[LDA] I-AuBr: calculated band gap Eg = 1.60 eV